## Pb3Ti4SnW4O24 [P1]
Meep, on r²SCAN with the gap of HSE06 results
flat-lens zone efficiency at λ = 532 nm: 68 %